- Mo2Si3C5 (R3m), -0.5% uniaxial strain along [0001]: vdW-DF3-opt1 DOS near E_F (about ±0.2 eV) 0.343 states/eV per atom, strain energy per atom 0.398 meV per atom, stress along the uniaxial loading direction (positive for tension) -2.087 GPa
- V2Al3 (C2/m): DFT (LDA) DOS near E_F (about ±0.2 eV) 0.410 states/eV per atom
- CaCu2Al (R-3m): DFT (PBEsol) DOS near E_F (about ±0.2 eV) 0.441 states/eV per atom, average electron speed at the Fermi level 7.338 10⁵ m/s, Hill shear modulus 34.61 GPa, VRH Young's modulus 87.32 GPa, elastic stiffness c11 164.5 GPa, elastic stiffness c12 52.99 GPa
- Ti4GaPb (P-6m2): HLE17 DOS near E_F (about ±0.2 eV) 1.058 states/eV per atom
- VNb4 (C2/m): WC DOS near E_F (about ±0.2 eV) 1.575 states/eV per atom
- CdYAl4 (Immm): HSEsol+SOC DOS near E_F (about ±0.2 eV) 0.259 states/eV per atom
- ScNbP2 (R-3m), on the lattice of ScZrP2: DFT (PBEsol) DOS near E_F (about ±0.2 eV) 0.423 states/eV per atom, average electron speed at the Fermi level 4.480 10⁵ m/s
- HfZrTa2Si2 (Cm): r2SCAN+SOC DOS near E_F (about ±0.2 eV) 0.523 states/eV per atom
- Ti2LiAl3 (Cmmm), on the lattice of Ti2ZnAl3: DFT (PBEsol) DOS near E_F (about ±0.2 eV) 0.544 states/eV per atom, directionally averaged bare plasma frequency 3.329 eV, direction-averaged ρλ 16.62 10⁻¹⁶ Ω m²
- WFe2 (Fd-3m): DFT (LDA) DOS near E_F (about ±0.2 eV) 1.488 states/eV per atom, spin polarization near the Fermi level 9.79 %, max. atomic spin moment m_s 1.077 μ_B
- Ti2NbIr (P42/mmc): MS-PBEl DOS near E_F (about ±0.2 eV) 1.063 states/eV per atom
- LaCuNiP2 (I-4m2): WC DOS near E_F (about ±0.2 eV) 0.472 states/eV per atom